At the DFT (r2SCAN) level, ordered K0.5Li0.5I (Cmcm, #63) shows an average high-frequency dielectric constant of 2.939 and a directionally averaged long-wavelength refractive index of 1.714.
At the DFT (r2SCAN) level, ordered In0.75Ga0.25P0.75As0.25 (Cm, #8) (biaxial ε∥ = -2.4%, (001) plane) shows a volume per atom of 24.2 A^3/atom.
At the MACE-MPA-0 (machine-learned potential) level, V4TiO8 (C2/m) (remark: not the ground state) shows a lowest optical-branch frequency at the BZ center (negative for an imaginary mode) of -122.2 cm-1.
According to rev-vdW-DF2, γ-elemental nitrogen has an energy relative to the Immm phase of -3.34 meV/atom.
According to hybrid DFT (HSE06), LaScNiCu (Amm2, #38) (remark: doubtful) has a Fermi-surface average of vF of 3.857 10⁵ m/s.
According to r²SCANh, SrVF6 (R-3m, #166) has a maximum local spin moment of 0.843 μ_B.
According to MACE-MPA-0 (machine-learned potential), Mg2In (Pmmn) has a volume per atom of 23.2 A^3/atom.
At the r²SCAN+SOC level, LiScAlBiO6 (R3, #146) ([1-100] axis strained uniaxially by +3%) shows an E_strained − E_unstrained of 5.554 meV/atom and a σ (uniaxial, tension positive) of 5.322 GPa.
At the vdW-DF-cx level, GeSn2 (P3m1) (+4.5% uniaxial strain along [0001]) shows a D(E) averaged from about 0.4 eV below to about 0.4 eV above EF of 0.178 states/eV per atom.
According to DFT (r2SCAN), WVC2 (R-3m, #166) has a theoretical density of 11.09 g/cm³, a ⟨dNN⟩ of 2.118 Å, an a of 3.017 Å, a c-axis length of 14.74 Å and a ⟨d⟩ from the V site to its 6 NNs of 2.105 Å.
According to PET-OMat-S (machine-learned potential), NbTa5C6 (P-3m1) has a ΔEf of -0.62 eV atom⁻¹.
According to PBEsol+DMFT, V2InN (P6_3/mmc, #194) has a largest long-lived d-shell local moment in the paramagnetic state of 0.302 μ_B, a highest instantaneous on-site magnetic moment of the d electrons of 1.868 μ_B and a ratio of the quasiparticle effective mass to the band mass of 1.377.